1. Co(0001) surface, no adsorbates or surface termination groups, reaction F* + H* → HF (ligand's removal by adsorbed hydrogen; following HF → F* + H*), in-plane supercell area 0.84 nm²: r²SCAN+rVV10 H-F distance at the transition state (a bond that the reaction forms) 1.34 Å, H-Co distance at the transition state (a bond that the reaction breaks, shortest of 3) 1.86 Å, H-Co distance at the transition state (a bond that the reaction breaks, longest of 3) 1.87 Å, F-Co distance at the transition state (a bond that the reaction breaks, shortest of 3) 2.00 Å, F-Co distance at the transition state (a bond that the reaction breaks, longest of 3) 3.53 Å, lower bound on the transition state's imaginary frequency 1051 cm-1